{"compound": "Si(111) capped by a monolayer of H, one on each topmost Si", "system": "etch step (*Si)3Si• + HF(g) → (*Si)3SiF + H(g) (the dangling bond taking F from HF), cell area 1.15 nm²", "method": "RPBE//r2SCAN+rVV10", "remark": "not checked against measurements", "adsorption energy E_ads prior to reaction, with negative values for exothermic adsorption [eV]": -0.03, "reaction energy at infinite separation of both reactants and products [eV]": 0.37}
{"compound": "SiO2(101) (α-cristobalite) with 4.9 F nm⁻²", "system": "ligand transfer F* + Ga(CH3)3 → CH3* + GaF(CH3)2, which hands CH3 to a top Si atom (originally bonded to 3 O and 1 F), cell area 1.63 nm²", "method": "rev-vdW-DF2//r2SCAN+rVV10", "remark": "not checked against measurements", "adsorption energy E_ads prior to reaction, with negative values for exothermic adsorption [eV]": -0.32, "reaction energy at infinite separation of both reactants and products [eV]": -0.07, "energy of the adsorbed product state with respect to the separated reactants [eV]": -0.26, "desorption energy (E_des) of the gas-phase product [eV]": 0.19}
{"compound": "hydrogen-passivated silicon (001) 2×1 surface with one buried Ge atom just under the reaction site", "system": "reaction SiCl2(g) + H* → SiHCl2* (insertion in a surface bond) at a surface Si atom, surface supercell of 2.36 nm²", "method": "rev-vdW-DF2//r2SCAN+rVV10", "remark": "not checked against measurements", "E_ads of the unreacted molecule (negative = bound) [eV]": -0.56, "reaction energy from separated reactants to product [eV]": -1.72}